{"compound": "InNaRbKF6", "space_group": "F-43m", "method": "LDA+SOC", "ΘD (elastic) [K]": 341.9}
{"compound": "Al3InP3Sb", "space_group": "Pmm2", "method": "DFT-PBEsol", "V/N [Å³ per atom]": 24}
{"compound": "CuAuLa2", "space_group": "Pm", "method": "SG4", "N(E) within ~0.2 eV of EF [states/eV per atom]": 0.893, "average Fermi velocity [10⁵ m/s]": 2.810}
{"compound": "ordered Ba0.5Ca0.5As", "space_group": "P-6m2", "system": "+1% strain applied along the [1-100] axis", "method": "hybrid DFT (HSE06)", "calculated band gap Eg [eV]": 0.5}